Simulation summary

According to HISS, amorphous indium tin zinc oxide (In:Sn:Zn = 1:1:1 in atomic ratio) with interstitial hydrogen (n = 18 electron-trap sites, EF = E_CBM) (remark: a learned potential made the glass; not checked against measurements) has a fraction of sites for which q = +1 is the stable charge state of 100 %.

At the HSE06 on r²SCAN geometries level, an O atom (bonded to 3 Ga; 3.71 Å from the defect) at an O vacancy holding one H (charge +1; as H on metal; the missing O was bonded to 3 Ga; nearest metals Ga at 1.8 Å, Ga at 2.1 Å, Ga at 2.9 Å, Ga at 3.1 Å and Ga at 3.7 Å) in gallium zinc oxide (amorphous, 5 Ga per 1 Zn) (remark: such values missed their lab check; a learned potential made the glass; includes a lasting rearrangement of the glass) shows a ¹⁷O quadrupolar coupling constant C_Q of 6.61 MHz.

At the r²SCAN level, an O atom (bonded to 3 In and 1 Ga; 3.57 Å from the defect) at an O vacancy (charge +2; the missing O was bonded to 3 In; nearest metals In at 1.8 Å, In at 2.1 Å, In at 2.5 Å, In at 3.3 Å and Ga at 3.3 Å) in indium gallium oxide (amorphous, 2 In per 1 Ga) (remark: not checked against measurements; a learned potential made the glass; includes a lasting rearrangement of the glass; without the cell's charged background, about 0.2 eV higher per unit of positive charge; with the core hole its sign may differ) shows an O 1s binding energy shift without final-state effects, relative to the O average in the defect-free film of -0.42 eV and an initial-state O 1s core-level shift (CLS) from the same atom's binding energy in the pristine structure of 0.07 eV.

At the HSE level, a substitutional Tc impurity at the Si site in alpha-quartz silicon dioxide (space group P3₂21, #154) (charge 0, spin 1/2, about C2 symmetry, nucleus: O with 2 Si at 1.61 to 1.62 Å, 3.44 Å from the atom with the most spin, mean of 2 alike) (remark: the ground state is unsure) shows a ¹⁷O isotropic hyperfine coupling constant of -0.30 MHz, a uniaxial hyperfine constant b of the oxygen-17 nucleus (A∥ = a + 2b) of -0.27 MHz, a ¹⁷O nuclear quadrupole coupling e²Qq/h of -5.33 MHz, a quadrupolar asymmetry parameter ηQ of 0.21 and a local spin population from Voronoi analysis of 0.000 electrons.